Relaxed structures from a DFT study of N on O's site near the interface of amorphous Al2O3 on amorphous In3GaZn2O8

They can include metastable forms and reference structures, such as a clean host or a free molecule. Learned potentials proposed many of the starting structures, and made any amorphous part.

A periodic cell (Al52Ga10In30NO157Zn20, charge +3, net moment 2 μB), relaxed in HSE06:
270
Lattice="11 0 0 0 11 0 0 0 26.1985" pbc="T T T"
O 0.278 10.056 0.229
O 7.534 9.478 0.287
In 8.233 3.471 0.486
Zn 3.534 0.392 0.741
In 2.61 3.801 0.673
O 5.563 7.23 0.66
Zn 6.835 0.206 0.812
O 9.271 5.099 1.123
Ga 5.781 5.355 1.053
In 3.482 7.511 1.075
O 1.319 7.71 1.128
In 9.377 9.098 1.117
O 6.019 3.171 1.179
O 3.907 5.269 1.413
In 0.117 6.006 1.396
Zn 0.081 2.452 1.621
O 3.278 9.717 1.742
O 9.221 2.257 1.841
O 3.335 2.057 1.926
Zn 1.34 9.697 1.931
O 1.101 4 2.284
O 9.507 7.473 2.421
O 5.887 0.144 2.52
O 0.889 0.828 2.619
O 8.929 10.467 2.734
O 6.574 5.687 2.803
Zn 8.525 5.706 2.793
In 5.397 2.157 2.856
O 3.984 7.33 3.143
Zn 4.187 5.254 3.388
Ga 2.392 1.554 3.473
In 4.381 9.545 3.519
Ga 10.418 0.103 3.594
O 0.313 9.429 3.629
Zn 9.016 2.656 3.696
O 0.637 6.501 3.654
O 7.236 1.966 4.013
Ga 10.261 7.734 4.116
O 4.733 3.583 4.217
O 9.607 4.464 4.172
O 3.615 0.427 4.323
In 0.763 4.466 4.348
Zn 2.405 7.173 4.295
O 6.202 9.008 4.29
In 7.385 10.729 4.271
In 6.487 6.97 4.562
O 10.145 1.413 4.843
O 1.831 2.609 4.899
O 2.689 5.341 4.869
O 8.582 7.109 5.018
O 3.094 8.767 5.252
Zn 1.305 9.455 5.313
In 6.59 2.751 5.794
O 6.947 4.849 5.763
O 8.871 10.181 5.822
O 10.921 8.072 5.872
In 3.403 3.833 5.979
Zn 4.463 0.512 6.057
O 6.475 0.519 6.13
In 9.012 4.997 6.113
O 5.349 7.002 6.316
Zn 1.364 1.6 6.575
O 4.71 2.398 6.651
O 0.215 4.744 6.666
O 1.003 10.697 6.713
In 9.537 0.886 6.836
O 8.478 2.854 6.901
In 8.901 8.396 6.919
Zn 0.446 6.637 7.063
In 4.079 8.365 7.143
Zn 5.946 5.467 7.305
O 2.299 3.004 7.618
O 9.365 6.415 7.622
O 4.36 10.425 7.685
O 1.936 7.797 7.789
O 4.285 4.792 8.12
O 7.22 8.822 8.149
Ga 0.976 9.434 8.062
O 0.046 1.722 8.152
In 6.559 10.848 8.159
In 0.518 3.736 8.585
O 10.295 8.925 8.585
O 8.534 0.604 8.747
In 4.139 2.67 8.672
In 7.94 2.818 8.942
O 6.935 4.785 8.943
O 6.05 1.831 9.021
Zn 8.61 5.726 9.251
O 4.355 8.2 9.307
O 1.757 10.049 9.59
Zn 1.143 0.93 9.685
O 9.658 4.051 9.705
Zn 2.451 7.475 9.665
In 3.839 10.323 9.89
O 3.036 1.432 10.029
In 5.006 5.297 10.024
In 6.637 8.35 10.091
Ga 10.228 8.124 10.26
O 5.981 10.361 10.253
O 8.592 7.242 10.435
O 1.454 3.936 10.497
O 0.688 7.057 10.565
O 4.585 3.411 10.741
In 9.154 0.319 10.788
Zn 6.021 1.931 11.009
O 8.052 2.104 11.026
O 3.317 6.322 10.987
O 10.938 1.405 11.165
O 6.126 6.558 11.171
Ga 2.861 2.981 11.377
O 9.825 9.492 11.418
In 9.579 3.347 11.725
In 1.509 5.609 11.88
O 3.652 9.643 11.968
Zn 8.02 6.509 12.201
In 4.51 7.606 12.16
O 6.245 8.679 12.56
O 5.523 1.277 12.685
N 2.392 1.546 12.74
Zn 5.494 10.419 12.741
O 2.756 4.221 12.825
O 8.375 4.694 12.79
Ga 0.324 1.131 13.043
O 9.608 0.311 13.19
O 10.76 2.9 13.43
Ga 9.821 9.309 13.351
O 8.662 7.788 13.494
In 2.307 9.384 13.51
O 0.31 5.635 13.66
O 0.464 8.393 13.655
O 3.055 1.567 13.757
O 3.375 7.497 13.819
O 5.831 3.877 14.086
Zn 4.06 4.523 14.091
Ga 6.005 2.03 14.248
O 1.064 10.955 14.338
Al 7.649 4.21 14.37
O 7.807 2.388 14.541
Al 10.803 4.218 14.581
In 7.062 8.506 14.556
O 6.302 10.419 14.691
Al 0.51 7.016 14.76
O 9.232 9.763 15.131
In 9.051 0.869 15.245
O 9.27 4.436 15.447
O 7.197 5.689 15.389
O 2.89 9.358 15.55
O 4.016 5.685 15.723
Al 3.52 7.602 15.685
O 1.859 6.748 15.834
O 5.282 1.551 15.928
O 10.19 7.125 15.933
O 5.547 7.647 15.878
O 0.8 4.21 16.037
Al 1.618 10.49 16.026
Al 6.069 -0.001 16.315
O 2.999 3.373 16.308
Al 8.708 6.18 16.261
Al 2.383 5.102 16.42
Al 5.669 5.805 16.365
O 10.379 2.127 16.489
Al 9.737 8.786 16.487
Al 1.285 2.585 16.692
O 8.083 8.013 16.737
O 1.957 0.999 16.803
O 7.74 0.304 16.854
O 0.269 9.651 16.894
Al 4.5 2.768 16.974
Al 9.437 3.518 17.202
O 5.613 4.138 17.211
O 5.425 9.744 17.363
Al 6.437 8.169 17.486
O 8.728 5.158 17.736
O 3.678 7.686 17.714
O 7.859 2.838 17.809
O 6.416 6.341 17.993
Al 7.072 4.425 18.189
O 2.248 5.272 18.201
Al 4.016 9.301 18.321
O 2.574 10.202 18.262
Al 7.779 1.181 18.372
O 4.116 1.926 18.455
O 1.362 2.627 18.571
Al 0.83 9.611 18.616
Al 2.476 1.013 18.692
Al 2.564 6.888 18.837
O 10.174 3.5 18.962
O 1.218 7.961 19.091
O 6.345 0.569 19.169
Al 1.054 4.366 19.216
O 6.709 8.504 19.227
O 10.078 9.112 19.167
O 9.253 0.893 19.312
O 0.749 0.256 19.433
Al 10.797 1.856 19.432
O 10.973 5.739 19.459
Al 7.101 6.792 19.717
Al 9.318 5.044 19.824
O 7.363 4.724 19.913
Al 10.567 7.449 19.872
Al 4.963 1.523 20.008
O 8.829 6.817 19.957
O 4.436 9.323 20.111
Al 9.396 10.35 20.208
Al 6.276 9.965 20.287
O 3.201 0.891 20.441
O 3.347 6.709 20.416
O 1.839 4.258 20.86
O 5.833 6.386 20.9
O 5.808 2.817 20.993
O 7.892 10.206 21.019
O 0.419 1.949 21.135
Al 4.728 7.762 21.239
Al 0.928 0.219 21.381
O 5.45 0.349 21.377
Al 6.042 4.629 21.369
O 9.732 4.636 21.533
O 1.991 9.79 21.485
Al 3.703 10.462 21.469
Al 2.885 5.508 21.62
O 0.024 7.473 21.584
O 10.367 10.442 21.644
O 6.078 8.798 21.919
Al 1.31 3.079 22.089
O 4.282 4.595 22.241
Al 6.441 1.658 22.328
Al 10.975 5.772 22.441
Al 1.588 8.156 22.353
O 3.531 8.192 22.539
Al 7.466 9.587 22.624
O 8.101 2.308 22.692
O 1.752 6.291 22.707
O 7.096 4.855 22.858
O 2.693 2.445 23.042
Al 8.757 4.135 22.953
O 0.949 0.455 23.32
O 0.51 4.037 23.28
O 3.878 10.881 23.284
O 8.912 8.938 23.424
Al 10.387 10.04 23.354
O 6.916 0.085 23.511
Al 4.089 3.409 23.55
O 5.518 2.372 23.711
O 9.694 5.907 23.685
Al 2.56 0.855 23.845
O 0.664 8.834 23.833
O 4.933 6.426 24.164
Al 4.076 7.902 24.187
Al 8.543 1.593 24.271
Al 6.497 5.774 24.269
Al 5.326 10.805 24.322
Al 9.184 7.416 24.376
O 9.789 0.341 24.521
O 9.28 3.381 24.603
O 7.494 7.155 24.82
O 5.323 9.101 24.792
Al 0.03 3.809 24.947
O 3.993 3.388 25.336
O 2.751 8.067 25.325
Al 0.44 0.585 25.368
O 2.251 0.586 25.516
Al 5.659 2.564 25.618
O 6.602 4.661 25.648
Al 0.945 8.408 25.599
O 7.436 1.782 25.665
O 5.143 0.743 25.835
O 10.197 7.763 25.78
Al 6.502 8.244 25.808
O 0.351 2.293 25.858
O 0.996 4.894 25.955

A periodic cell (Al52Ga10In30NO157Zn20, charge +3), relaxed in HSE06:
270
Lattice="11 0 0 0 11 0 0 0 26.1985" pbc="T T T"
O 0.279 10.053 0.23
O 7.535 9.476 0.287
In 8.233 3.47 0.485
Zn 3.534 0.391 0.743
In 2.61 3.799 0.674
O 5.564 7.226 0.659
Zn 6.837 0.204 0.813
O 9.272 5.098 1.121
Ga 5.781 5.352 1.054
In 3.483 7.508 1.077
O 1.321 7.708 1.129
In 9.378 9.097 1.117
O 6.018 3.169 1.18
O 3.908 5.265 1.416
In 0.119 6.004 1.397
Zn 0.082 2.452 1.622
O 3.279 9.715 1.742
O 9.222 2.257 1.84
O 3.334 2.058 1.928
Zn 1.341 9.696 1.931
O 1.102 4.001 2.286
O 9.509 7.471 2.42
O 5.887 0.143 2.519
O 0.891 0.83 2.621
O 8.929 10.469 2.731
O 6.576 5.684 2.801
Zn 8.527 5.705 2.792
In 5.395 2.155 2.857
O 3.989 7.328 3.144
Zn 4.189 5.249 3.392
Ga 2.391 1.557 3.476
In 4.383 9.545 3.518
Ga 10.417 0.105 3.593
O 0.312 9.43 3.626
Zn 9.015 2.659 3.694
O 0.639 6.501 3.656
O 7.236 1.968 4.01
Ga 10.262 7.734 4.115
O 4.738 3.58 4.225
O 9.608 4.467 4.171
O 3.616 0.429 4.32
In 0.765 4.467 4.35
Zn 2.408 7.172 4.295
O 6.204 9.008 4.287
In 7.385 10.732 4.269
In 6.487 6.97 4.558
O 10.146 1.418 4.84
O 1.834 2.613 4.904
O 2.692 5.34 4.87
O 8.582 7.114 5.016
O 3.095 8.769 5.247
Zn 1.306 9.457 5.309
In 6.58 2.758 5.787
O 6.947 4.856 5.753
O 8.872 10.186 5.816
O 10.921 8.076 5.87
In 3.403 3.842 5.996
Zn 4.461 0.516 6.054
O 6.474 0.523 6.127
In 9.011 4.998 6.113
O 5.348 7.006 6.312
Zn 1.361 1.604 6.575
O 4.706 2.397 6.657
O 0.217 4.744 6.667
O 1.008 10.701 6.708
In 9.53 0.894 6.83
O 8.47 2.861 6.898
In 8.899 8.4 6.913
Zn 0.444 6.639 7.06
In 4.079 8.37 7.139
Zn 5.949 5.472 7.297
O 2.296 3.002 7.632
O 9.365 6.419 7.619
O 4.361 10.428 7.68
O 1.933 7.803 7.782
O 0.043 1.725 8.145
O 4.283 4.789 8.102
O 7.22 8.826 8.146
Ga 0.971 9.44 8.056
In 6.556 10.851 8.155
In 0.513 3.738 8.59
O 10.288 8.938 8.579
O 8.527 0.611 8.737
In 4.132 2.661 8.681
In 7.932 2.822 8.941
O 6.931 4.792 8.934
O 6.045 1.832 9.024
Zn 8.609 5.727 9.247
O 4.358 8.207 9.303
O 1.754 10.043 9.588
Zn 1.147 0.934 9.681
O 9.652 4.051 9.703
Zn 2.441 7.497 9.658
In 3.84 10.326 9.886
O 3.042 1.413 10.049
In 4.997 5.316 10.003
In 6.644 8.354 10.09
Ga 10.217 8.136 10.253
O 5.983 10.364 10.254
O 8.589 7.242 10.431
O 1.455 3.966 10.499
O 0.679 7.076 10.559
O 4.585 3.43 10.732
In 9.153 0.322 10.773
Zn 6.016 1.928 11.011
O 8.043 2.101 11.027
O 3.309 6.343 10.971
O 10.924 1.413 11.146
O 6.124 6.559 11.163
Ga 2.873 3.04 11.388
O 9.809 9.495 11.417
In 9.584 3.334 11.723
In 1.492 5.645 11.88
O 3.64 9.661 11.979
In 4.509 7.616 12.144
Zn 8.023 6.502 12.197
O 6.248 8.68 12.551
O 5.492 1.278 12.684
Zn 5.504 10.419 12.738
N 2.305 1.752 12.802
O 2.768 4.307 12.836
O 8.383 4.69 12.788
Ga 0.342 1.109 13.04
O 9.626 0.306 13.196
O 10.767 2.893 13.429
Ga 9.823 9.304 13.352
O 8.66 7.783 13.492
In 2.31 9.355 13.529
O 0.462 8.373 13.648
O 3.03 1.614 13.735
O 0.291 5.631 13.66
O 3.402 7.486 13.824
O 5.837 3.892 14.074
Zn 4.094 4.606 14.07
Ga 5.986 2.046 14.238
O 1.082 10.92 14.346
Al 7.654 4.209 14.368
O 7.795 2.382 14.532
Al 10.796 4.211 14.58
In 7.06 8.498 14.553
O 6.298 10.41 14.686
Al 0.502 7.004 14.764
O 9.231 9.757 15.132
In 9.047 0.868 15.239
O 7.199 5.686 15.393
O 9.266 4.426 15.45
O 2.903 9.342 15.566
O 4.022 5.685 15.743
Al 3.529 7.594 15.697
O 1.862 6.737 15.824
O 5.274 1.549 15.918
O 10.19 7.119 15.94
O 5.554 7.643 15.885
O 0.795 4.203 16.036
Al 1.629 10.479 16.032
O 2.993 3.362 16.306
Al 8.707 6.176 16.268
Al 6.065 10.998 16.307
Al 2.381 5.092 16.417
Al 5.677 5.803 16.378
O 10.376 2.118 16.492
Al 9.739 8.782 16.489
Al 1.279 2.577 16.695
O 8.086 8.009 16.744
O 7.735 0.303 16.848
O 1.955 0.992 16.807
O 0.273 9.642 16.896
Al 4.497 2.764 16.972
Al 9.436 3.511 17.204
O 5.615 4.131 17.214
O 5.426 9.743 17.364
Al 6.441 8.17 17.489
O 8.729 5.151 17.74
O 3.682 7.68 17.72
O 7.86 2.831 17.812
O 6.42 6.337 17.999
Al 7.074 4.416 18.195
O 2.247 5.267 18.2
Al 4.018 9.296 18.322
O 2.575 10.197 18.264
Al 7.779 1.173 18.371
O 4.118 1.92 18.454
O 1.361 2.622 18.574
Al 0.831 9.605 18.619
Al 2.476 1.008 18.692
Al 2.566 6.881 18.839
O 10.174 3.494 18.964
O 1.219 7.954 19.094
O 6.347 0.564 19.172
Al 1.054 4.361 19.217
O 6.711 8.501 19.23
O 10.079 9.107 19.171
O 9.253 0.886 19.311
O 0.75 0.251 19.436
Al 10.796 1.85 19.434
O 10.974 5.734 19.461
Al 7.102 6.789 19.72
Al 9.319 5.039 19.826
O 7.365 4.718 19.918
Al 10.568 7.444 19.875
Al 4.964 1.519 20.008
O 8.831 6.812 19.96
O 4.437 9.318 20.113
Al 9.396 10.344 20.211
Al 6.276 9.962 20.29
O 3.203 0.887 20.441
O 3.349 6.703 20.418
O 1.841 4.254 20.861
O 5.835 6.382 20.902
O 5.807 2.813 20.994
O 7.892 10.203 21.023
O 0.419 1.944 21.137
Al 4.728 7.758 21.241
Al 0.928 0.214 21.383
O 5.451 0.345 21.378
Al 6.042 4.625 21.371
O 9.733 4.631 21.536
O 1.992 9.787 21.487
Al 3.704 10.458 21.47
Al 2.886 5.503 21.622
O 0.025 7.469 21.587
O 10.368 10.438 21.647
O 6.079 8.794 21.921
Al 1.311 3.074 22.09
O 4.283 4.591 22.243
Al 6.441 1.654 22.329
Al 10.976 5.768 22.443
Al 1.589 8.152 22.355
O 3.531 8.188 22.54
Al 7.466 9.583 22.627
O 8.101 2.304 22.693
O 1.753 6.287 22.709
O 7.096 4.851 22.86
O 2.694 2.441 23.043
Al 8.757 4.13 22.954
O 0.95 0.451 23.323
O 0.512 4.034 23.281
O 3.878 10.877 23.286
O 8.912 8.935 23.427
Al 10.388 10.036 23.357
O 6.917 0.081 23.514
Al 4.09 3.404 23.551
O 5.518 2.368 23.713
O 9.696 5.903 23.688
Al 2.561 0.851 23.846
O 0.665 8.83 23.834
O 4.934 6.423 24.165
Al 4.077 7.899 24.188
Al 8.543 1.588 24.272
Al 6.498 5.771 24.27
Al 5.326 10.802 24.323
Al 9.186 7.412 24.378
O 9.789 0.338 24.523
O 9.281 3.377 24.604
O 7.495 7.151 24.821
O 5.324 9.098 24.793
Al 0.03 3.807 24.948
O 3.994 3.386 25.337
O 2.753 8.064 25.326
Al 0.441 0.583 25.369
O 2.252 0.584 25.518
Al 5.659 2.562 25.619
O 6.602 4.657 25.648
Al 0.947 8.405 25.6
O 7.437 1.779 25.666
O 5.144 0.74 25.836
O 10.199 7.761 25.781
Al 6.503 8.241 25.809
O 0.351 2.291 25.86
O 0.997 4.892 25.956

A periodic cell (Al52Ga10In30NO157Zn20, charge +2, net moment 1 μB), relaxed in HSE06:
270
Lattice="11 0 0 0 11 0 0 0 26.1985" pbc="T T T"
O 0.33 10.041 0.236
O 7.571 9.447 0.313
In 8.304 3.438 0.457
In 2.62 3.783 0.648
Zn 3.6 0.351 0.743
O 5.605 7.181 0.669
Zn 6.867 0.184 0.803
Ga 5.811 5.296 1.049
O 9.267 5.099 1.11
In 3.527 7.469 1.091
In 9.423 9.104 1.13
O 6.056 3.179 1.188
O 1.368 7.692 1.158
O 3.933 5.229 1.416
In 0.113 6.016 1.365
Zn 0.129 2.409 1.614
O 9.27 2.23 1.838
O 3.319 9.69 1.754
O 3.383 2.033 1.912
Zn 1.381 9.69 1.937
O 1.113 3.986 2.253
O 9.534 7.462 2.42
O 5.916 0.109 2.512
O 0.921 0.782 2.618
O 8.963 10.464 2.743
In 5.434 2.121 2.826
O 6.585 5.649 2.806
Zn 8.534 5.696 2.787
O 4.027 7.293 3.153
Ga 2.446 1.502 3.433
Zn 4.228 5.199 3.387
In 4.402 9.499 3.53
Ga 10.447 0.079 3.619
O 0.338 9.405 3.639
Zn 9.059 2.622 3.688
O 0.648 6.489 3.672
O 7.284 1.927 3.982
O 9.604 4.441 4.138
Ga 10.278 7.722 4.119
O 4.795 3.526 4.221
O 3.639 0.378 4.328
In 0.77 4.447 4.299
Zn 2.428 7.122 4.279
O 6.224 8.974 4.293
In 7.393 10.7 4.259
In 6.485 6.927 4.567
O 1.851 2.601 4.793
O 2.721 5.282 4.821
O 10.242 1.394 4.889
O 8.597 7.096 4.991
O 3.089 8.711 5.237
Zn 1.326 9.445 5.313
In 6.551 2.771 5.703
O 6.938 4.869 5.733
O 8.924 10.157 5.76
O 10.928 8.068 5.897
In 3.376 3.773 5.973
Zn 4.504 0.455 6.068
O 6.548 0.512 6.142
In 9 4.961 6.081
Zn 1.18 1.567 6.329
O 5.31 6.951 6.291
O 4.727 2.35 6.609
O 0.192 4.68 6.578
In 9.383 0.871 6.839
O 8.414 2.841 6.832
O 1.149 10.629 6.781
In 8.896 8.373 6.873
Zn 0.421 6.551 7.03
In 4.023 8.3 7.117
Zn 5.905 5.43 7.299
O 2.256 2.822 7.51
O 9.354 6.397 7.577
O 4.415 10.344 7.663
O 1.872 7.643 7.801
O 10.981 1.684 7.978
O 4.204 4.722 8.015
O 7.17 8.807 7.995
Ga 0.906 9.262 8.009
In 6.57 10.837 8.197
In 0.486 3.669 8.493
In 4.109 2.598 8.602
O 10.21 8.931 8.61
O 8.543 0.63 8.836
In 7.85 2.794 8.873
O 6.845 4.778 8.925
O 6.014 1.761 9.03
Zn 1.342 0.769 9.108
Zn 8.505 5.778 9.178
O 4.28 8.077 9.218
O 9.53 4.054 9.511
O 1.767 9.838 9.536
Zn 2.247 7.523 9.767
In 6.456 8.22 9.831
O 3.104 1.235 9.851
In 3.836 10.202 9.882
In 4.689 5.287 9.978
O 1.674 4.043 10.131
Ga 10.096 8.187 10.313
O 5.95 10.206 10.279
O 8.443 7.306 10.401
O 4.47 3.341 10.638
O 0.498 7.06 10.66
O 0.355 1.349 10.792
Zn 5.897 1.937 11.018
O 7.953 2.141 11.028
O 5.894 6.582 11.006
In 9.305 0.538 11.057
O 3.135 6.345 11.062
Ga 2.7 2.854 11.226
In 9.011 3.813 11.568
O 9.801 9.58 11.572
N 1.223 1.616 11.762
In 1.349 5.415 11.842
O 3.689 9.547 11.989
Zn 7.632 6.801 12.204
In 4.433 7.49 12.274
O 10.777 4.024 12.384
O 7.678 4.897 12.606
O 5.336 1.208 12.665
O 2.704 3.963 12.722
O 6.228 8.458 12.743
Zn 5.553 10.309 12.695
O 9.792 0.991 13.164
Ga 9.898 9.047 13.384
Ga 0.574 1.308 13.526
O 8.668 7.689 13.585
In 2.432 9.373 13.642
O 0.574 8.382 13.78
O 0.862 5.654 14.005
O 3.371 7.483 13.983
Al 10.882 4.225 14.125
Ga 5.847 2.047 14.199
O 5.571 3.881 14.176
Al 7.408 4.286 14.258
Zn 3.704 4.368 14.278
O 7.65 2.484 14.419
O 1.437 0.002 14.455
O 0.728 2.768 14.621
O 6.312 10.469 14.649
In 7.07 8.527 14.681
O 9.332 4.573 14.862
O 9.405 9.954 14.934
Al 0.667 7.069 14.975
In 8.974 1.064 15.207
O 7.185 5.708 15.373
O 3.007 9.348 15.696
O 5.168 1.56 15.893
O 3.974 5.728 15.872
Al 8.897 5.948 15.925
O 10.138 7.233 15.893
Al 3.577 7.593 15.858
O 5.548 7.664 15.964
O 2.926 3.485 16.171
O 1.861 6.856 16.213
Al 1.793 10.516 16.237
Al 6.05 0.05 16.286
Al 1.111 2.604 16.391
Al 5.678 5.832 16.403
Al 9.722 8.937 16.383
O 10.266 2.055 16.615
Al 2.301 5.152 16.664
O 8.015 8.471 16.666
O 7.714 0.417 16.792
O 1.945 1.138 16.861
Al 4.46 2.859 16.924
O 0.576 4.265 16.933
O 0.281 9.698 16.919
O 5.67 4.156 17.207
Al 9.711 3.533 17.437
O 5.433 9.828 17.392
O 8.83 5.108 17.475
Al 6.464 8.247 17.52
O 7.976 2.867 17.878
O 3.795 7.735 17.864
O 6.558 6.38 17.974
Al 7.202 4.449 18.11
O 2.559 10.271 18.192
Al 7.849 1.209 18.365
O 4.145 2.026 18.429
O 2.48 5.266 18.418
Al 4.033 9.388 18.359
Al 2.488 1.135 18.701
Al 0.813 9.61 18.658
O 1.373 2.563 18.836
Al 2.658 6.926 18.943
Al 1.08 4.344 19.133
O 6.407 0.594 19.182
O 10.156 3.479 19.202
O 1.295 7.991 19.16
O 10.116 9.081 19.237
O 6.748 8.526 19.265
O 9.291 0.866 19.351
O 0.004 5.732 19.451
O 0.748 0.186 19.57
Al 10.846 1.836 19.57
Al 7.169 6.795 19.701
O 7.457 4.761 19.868
Al 10.633 7.429 19.903
Al 5.022 1.561 19.961
Al 9.39 5.038 19.977
O 8.889 6.809 20.016
O 4.477 9.373 20.148
Al 6.329 9.999 20.305
Al 9.451 10.336 20.25
O 3.313 0.893 20.393
O 3.394 6.762 20.537
O 1.821 4.301 20.915
O 5.896 6.404 20.9
O 5.864 2.857 20.968
O 7.939 10.202 21.057
O 0.412 1.884 21.298
Al 6.097 4.655 21.345
Al 4.782 7.78 21.284
O 5.526 0.393 21.403
Al 0.919 0.168 21.465
Al 3.764 10.508 21.482
O 0.121 7.424 21.618
O 2.06 9.823 21.574
O 9.79 4.64 21.652
Al 2.913 5.5 21.663
O 10.378 10.379 21.733
O 6.113 8.821 21.971
Al 1.353 3.08 22.1
Al 6.471 1.71 22.29
O 4.329 4.586 22.253
Al 1.667 8.138 22.398
Al 0.073 5.75 22.53
O 3.59 8.225 22.593
Al 7.527 9.569 22.649
O 8.134 2.287 22.704
O 1.841 6.292 22.812
O 7.149 4.846 22.852
O 2.736 2.398 23.035
Al 8.785 4.076 23.001
O 0.603 4.027 23.331
O 3.95 10.896 23.308
O 0.973 0.391 23.446
Al 10.414 9.976 23.431
Al 4.121 3.382 23.537
O 8.939 8.884 23.482
O 7.028 0.08 23.579
O 5.568 2.368 23.707
O 9.807 5.883 23.793
Al 2.609 0.83 23.881
O 0.701 8.779 23.876
O 4.991 6.437 24.175
Al 4.131 7.909 24.219
Al 8.481 1.442 24.252
Al 6.535 5.747 24.267
Al 5.396 10.804 24.335
Al 9.236 7.373 24.438
O 9.793 0.287 24.573
O 9.31 3.353 24.628
O 5.384 9.101 24.828
O 7.545 7.096 24.871
Al 0.049 3.808 24.96
O 4.019 3.375 25.326
Al 0.487 0.575 25.352
O 2.81 8.066 25.364
O 2.308 0.592 25.558
Al 5.704 2.591 25.613
O 6.605 4.588 25.612
Al 1.001 8.389 25.631
O 7.462 1.757 25.689
O 5.192 0.747 25.841
O 10.246 7.743 25.84
Al 6.547 8.206 25.829
O 0.404 2.288 25.861
O 1.016 4.902 25.962
